* V2Si2O7 (space group P-1): r²SCAN+U vibrational contribution to the free energy at 50 K 90 meV/atom, vibrational contribution to the free energy at 100 K 89 meV/atom, vibrational contribution to the free energy at 200 K 84 meV/atom, vibrational contribution to the free energy at 298 K 72 meV/atom, vibrational contribution to the free energy at 600 K 4 meV/atom, vibrational contribution to the free energy at 1000 K -137 meV/atom
* PtN2Se2 (space group C2/m): r²SCAN+rVV10 vibrational contribution to the free energy at 50 K 52 meV/atom, vibrational contribution to the free energy at 100 K 47 meV/atom, vibrational contribution to the free energy at 200 K 24 meV/atom, vibrational contribution to the free energy at 298 K -9 meV/atom, vibrational contribution to the free energy at 600 K -153 meV/atom, vibrational contribution to the free energy at 1000 K -399 meV/atom
* CuBi2CsS4 (space group Cmc21): r²SCAN+rVV10 vibrational contribution to the free energy at 50 K 24 meV/atom, vibrational contribution to the free energy at 100 K 18 meV/atom, vibrational contribution to the free energy at 200 K -9 meV/atom, vibrational contribution to the free energy at 298 K -46 meV/atom, vibrational contribution to the free energy at 600 K -203 meV/atom, vibrational contribution to the free energy at 1000 K -472 meV/atom
* SrNiS2O8 (space group R-3): r²SCAN+U vibrational contribution to the free energy at 50 K 91 meV/atom, vibrational contribution to the free energy at 100 K 89 meV/atom, vibrational contribution to the free energy at 200 K 80 meV/atom, vibrational contribution to the free energy at 298 K 65 meV/atom, vibrational contribution to the free energy at 600 K -14 meV/atom, vibrational contribution to the free energy at 1000 K -169 meV/atom
* AlNaGe (space group P4/nmm): r2SCAN vibrational contribution to the free energy at 50 K 33 meV/atom, vibrational contribution to the free energy at 100 K 30 meV/atom, vibrational contribution to the free energy at 200 K 12 meV/atom, vibrational contribution to the free energy at 298 K -16 meV/atom, vibrational contribution to the free energy at 600 K -145 meV/atom, vibrational contribution to the free energy at 1000 K -374 meV/atom
* Ag2MnB2O6 (space group R-3): r²SCAN+U vibrational contribution to the free energy at 50 K 88 meV/atom, vibrational contribution to the free energy at 100 K 86 meV/atom, vibrational contribution to the free energy at 200 K 76 meV/atom, vibrational contribution to the free energy at 298 K 60 meV/atom, vibrational contribution to the free energy at 600 K -22 meV/atom, vibrational contribution to the free energy at 1000 K -182 meV/atom
* VTe (space group P4/nmm): r²SCAN+rVV10 vibrational contribution to the free energy at 50 K 31 meV/atom, vibrational contribution to the free energy at 100 K 26 meV/atom, vibrational contribution to the free energy at 200 K 5 meV/atom, vibrational contribution to the free energy at 298 K -26 meV/atom, vibrational contribution to the free energy at 600 K -166 meV/atom, vibrational contribution to the free energy at 1000 K -410 meV/atom
* VGaMn3Se8 (space group R3m): r2SCAN vibrational contribution to the free energy at 50 K 27 meV/atom, vibrational contribution to the free energy at 100 K 22 meV/atom, vibrational contribution to the free energy at 200 K 1 meV/atom, vibrational contribution to the free energy at 298 K -32 meV/atom, vibrational contribution to the free energy at 600 K -177 meV/atom, vibrational contribution to the free energy at 1000 K -428 meV/atom
* CuPrS2 (space group P21/c): r2SCAN vibrational contribution to the free energy at 50 K 32 meV/atom, vibrational contribution to the free energy at 100 K 28 meV/atom, vibrational contribution to the free energy at 200 K 8 meV/atom, vibrational contribution to the free energy at 298 K -22 meV/atom, vibrational contribution to the free energy at 600 K -156 meV/atom, vibrational contribution to the free energy at 1000 K -394 meV/atom
* FeB2O4 (space group P-1): r²SCAN+U vibrational contribution to the free energy at 50 K 111 meV/atom, vibrational contribution to the free energy at 100 K 111 meV/atom, vibrational contribution to the free energy at 200 K 107 meV/atom, vibrational contribution to the free energy at 298 K 98 meV/atom, vibrational contribution to the free energy at 600 K 44 meV/atom, vibrational contribution to the free energy at 1000 K -76 meV/atom
* NbCu3TeSe3 (space group R3m): r2SCAN vibrational contribution to the free energy at 50 K 28 meV/atom, vibrational contribution to the free energy at 100 K 23 meV/atom, vibrational contribution to the free energy at 200 K 1 meV/atom, vibrational contribution to the free energy at 298 K -32 meV/atom, vibrational contribution to the free energy at 600 K -176 meV/atom, vibrational contribution to the free energy at 1000 K -427 meV/atom
* BiAlRuO6 (space group P42nm): r2SCAN vibrational contribution to the free energy at 50 K 73 meV/atom, vibrational contribution to the free energy at 100 K 72 meV/atom, vibrational contribution to the free energy at 200 K 65 meV/atom, vibrational contribution to the free energy at 298 K 51 meV/atom, vibrational contribution to the free energy at 600 K -26 meV/atom, vibrational contribution to the free energy at 1000 K -183 meV/atom
* SrLa2S2F4 (space group I4/mmm): r2SCAN vibrational contribution to the free energy at 50 K 37 meV/atom, vibrational contribution to the free energy at 100 K 35 meV/atom, vibrational contribution to the free energy at 200 K 20 meV/atom, vibrational contribution to the free energy at 298 K -5 meV/atom, vibrational contribution to the free energy at 600 K -125 meV/atom, vibrational contribution to the free energy at 1000 K -342 meV/atom
* NiGa2TeO6 (space group C2/c): r²SCAN+U vibrational contribution to the free energy at 50 K 67 meV/atom, vibrational contribution to the free energy at 100 K 65 meV/atom, vibrational contribution to the free energy at 200 K 56 meV/atom, vibrational contribution to the free energy at 298 K 40 meV/atom, vibrational contribution to the free energy at 600 K -47 meV/atom, vibrational contribution to the free energy at 1000 K -217 meV/atom
* SrCa2WN4 (space group Pbca): r2SCAN vibrational contribution to the free energy at 50 K 61 meV/atom, vibrational contribution to the free energy at 100 K 59 meV/atom, vibrational contribution to the free energy at 200 K 47 meV/atom, vibrational contribution to the free energy at 298 K 27 meV/atom, vibrational contribution to the free energy at 600 K -71 meV/atom, vibrational contribution to the free energy at 1000 K -258 meV/atom
* inverse spinel Ga2CuO4 (space group Imma): r2SCAN vibrational contribution to the free energy at 50 K 68 meV/atom, vibrational contribution to the free energy at 100 K 67 meV/atom, vibrational contribution to the free energy at 200 K 60 meV/atom, vibrational contribution to the free energy at 298 K 45 meV/atom, vibrational contribution to the free energy at 600 K -35 meV/atom, vibrational contribution to the free energy at 1000 K -197 meV/atom
* inverse perovskite InTi3N: r2SCAN vibrational contribution to the free energy at 50 K 48 meV/atom, vibrational contribution to the free energy at 100 K 46 meV/atom, vibrational contribution to the free energy at 200 K 33 meV/atom, vibrational contribution to the free energy at 298 K 11 meV/atom, vibrational contribution to the free energy at 600 K -97 meV/atom, vibrational contribution to the free energy at 1000 K -298 meV/atom
* Ac (space group Fm-3m): r2SCAN vibrational contribution to the free energy at 50 K 4 meV/atom, vibrational contribution to the free energy at 100 K -11 meV/atom, vibrational contribution to the free energy at 200 K -59 meV/atom, vibrational contribution to the free energy at 298 K -119 meV/atom, vibrational contribution to the free energy at 600 K -349 meV/atom, vibrational contribution to the free energy at 1000 K -713 meV/atom
* MnSrBaS3 (space group Pnma): r²SCAN+rVV10 vibrational contribution to the free energy at 50 K 31 meV/atom, vibrational contribution to the free energy at 100 K 27 meV/atom, vibrational contribution to the free energy at 200 K 7 meV/atom, vibrational contribution to the free energy at 298 K -23 meV/atom, vibrational contribution to the free energy at 600 K -159 meV/atom, vibrational contribution to the free energy at 1000 K -398 meV/atom
* CrZrSi (space group Pnma): r2SCAN vibrational contribution to the free energy at 50 K 43 meV/atom, vibrational contribution to the free energy at 100 K 41 meV/atom, vibrational contribution to the free energy at 200 K 29 meV/atom, vibrational contribution to the free energy at 298 K 6 meV/atom, vibrational contribution to the free energy at 600 K -102 meV/atom, vibrational contribution to the free energy at 1000 K -305 meV/atom
* NbAgRb2S4 (space group Fddd): r²SCAN+rVV10 vibrational contribution to the free energy at 50 K 30 meV/atom, vibrational contribution to the free energy at 100 K 23 meV/atom, vibrational contribution to the free energy at 200 K -2 meV/atom, vibrational contribution to the free energy at 298 K -37 meV/atom, vibrational contribution to the free energy at 600 K -189 meV/atom, vibrational contribution to the free energy at 1000 K -449 meV/atom
* B2 MnV: r2SCAN vibrational contribution to the free energy at 50 K 41 meV/atom, vibrational contribution to the free energy at 100 K 39 meV/atom, vibrational contribution to the free energy at 200 K 28 meV/atom, vibrational contribution to the free energy at 298 K 6 meV/atom, vibrational contribution to the free energy at 600 K -102 meV/atom, vibrational contribution to the free energy at 1000 K -304 meV/atom
* HgIn2S4 (space group Fd-3m): r2SCAN vibrational contribution to the free energy at 50 K 32 meV/atom, vibrational contribution to the free energy at 100 K 27 meV/atom, vibrational contribution to the free energy at 200 K 6 meV/atom, vibrational contribution to the free energy at 298 K -25 meV/atom, vibrational contribution to the free energy at 600 K -163 meV/atom, vibrational contribution to the free energy at 1000 K -405 meV/atom
* MnNiO2F2 (space group P2/c): r²SCAN+U vibrational contribution to the free energy at 50 K 69 meV/atom, vibrational contribution to the free energy at 100 K 68 meV/atom, vibrational contribution to the free energy at 200 K 61 meV/atom, vibrational contribution to the free energy at 298 K 47 meV/atom, vibrational contribution to the free energy at 600 K -32 meV/atom, vibrational contribution to the free energy at 1000 K -192 meV/atom
* Rb2Bi2Se3O9F2 (space group Cm): r2SCAN vibrational contribution to the free energy at 50 K 52 meV/atom, vibrational contribution to the free energy at 100 K 48 meV/atom, vibrational contribution to the free energy at 200 K 32 meV/atom, vibrational contribution to the free energy at 298 K 6 meV/atom, vibrational contribution to the free energy at 600 K -110 meV/atom, vibrational contribution to the free energy at 1000 K -321 meV/atom
* B11 CuTi: r2SCAN vibrational contribution to the free energy at 50 K 36 meV/atom, vibrational contribution to the free energy at 100 K 33 meV/atom, vibrational contribution to the free energy at 200 K 18 meV/atom, vibrational contribution to the free energy at 298 K -8 meV/atom, vibrational contribution to the free energy at 600 K -129 meV/atom, vibrational contribution to the free energy at 1000 K -349 meV/atom
* In2GeS4 (space group Pnma): r2SCAN vibrational contribution to the free energy at 50 K 34 meV/atom, vibrational contribution to the free energy at 100 K 29 meV/atom, vibrational contribution to the free energy at 200 K 10 meV/atom, vibrational contribution to the free energy at 298 K -19 meV/atom, vibrational contribution to the free energy at 600 K -151 meV/atom, vibrational contribution to the free energy at 1000 K -386 meV/atom
* Cd(CH4N2S)2(SCN)2 (space group P-1): r²SCAN+rVV10 vibrational contribution to the free energy at 50 K 174 meV/atom, vibrational contribution to the free energy at 100 K 172 meV/atom, vibrational contribution to the free energy at 200 K 162 meV/atom, vibrational contribution to the free energy at 298 K 147 meV/atom, vibrational contribution to the free energy at 600 K 76 meV/atom, vibrational contribution to the free energy at 1000 K -61 meV/atom
* TaCuK2Se4 (space group Fddd): r²SCAN+rVV10 vibrational contribution to the free energy at 50 K 23 meV/atom, vibrational contribution to the free energy at 100 K 16 meV/atom, vibrational contribution to the free energy at 200 K -11 meV/atom, vibrational contribution to the free energy at 298 K -49 meV/atom, vibrational contribution to the free energy at 600 K -211 meV/atom, vibrational contribution to the free energy at 1000 K -484 meV/atom
* La5Ni6In11 (space group Cmmm): r2SCAN vibrational contribution to the free energy at 50 K 21 meV/atom, vibrational contribution to the free energy at 100 K 15 meV/atom, vibrational contribution to the free energy at 200 K -11 meV/atom, vibrational contribution to the free energy at 298 K -49 meV/atom, vibrational contribution to the free energy at 600 K -209 meV/atom, vibrational contribution to the free energy at 1000 K -480 meV/atom
* AlCd2AgS4 (space group I-42m): r2SCAN vibrational contribution to the free energy at 50 K 36 meV/atom, vibrational contribution to the free energy at 100 K 31 meV/atom, vibrational contribution to the free energy at 200 K 11 meV/atom, vibrational contribution to the free energy at 298 K -19 meV/atom, vibrational contribution to the free energy at 600 K -154 meV/atom, vibrational contribution to the free energy at 1000 K -391 meV/atom
* Rh2Ba3O9 (space group R-3c): r2SCAN vibrational contribution to the free energy at 50 K 57 meV/atom, vibrational contribution to the free energy at 100 K 54 meV/atom, vibrational contribution to the free energy at 200 K 42 meV/atom, vibrational contribution to the free energy at 298 K 21 meV/atom, vibrational contribution to the free energy at 600 K -81 meV/atom, vibrational contribution to the free energy at 1000 K -273 meV/atom